First-principles data

the aqueous equilibrium [NbOCl(OH)2(H2O)2] + Cl⁻ + H⁺ ⇌ [NbOCl2(OH)(H2O)2] + H2O; ωB97M-V/SMD//B3LYP-D4 with no outer waters and a literature proton hydration energy (remark: not checked against measurements, and ωB97M-V/SMD's mean absolute error on binding constants is 8.1 log units); common logarithm of the reaction equilibrium constant at 25 °C 3.3; standard-state reaction Gibbs free energy (25 °C) -18.6 kJ mol⁻¹
gaseous AuMe(PF3), name: methyl(trifluorophosphine)gold; binary-encounter-Bethe (BEB) theory on Hartree-Fock orbitals with an ωB97M-V threshold (remark: not checked against measurements; Hartree-Fock's electronic state may differ from DFT's); total cross section for ionization by electron impact at 70 eV 12.9 Å²; total cross section for ionization by electron impact at 100 eV 13.2 Å²; total cross section for ionization by electron impact at 200 eV 11.3 Å²; total cross section for ionization by electron impact at 500 eV 7.12 Å²; total cross section for ionization by electron impact at 1000 eV 4.45 Å²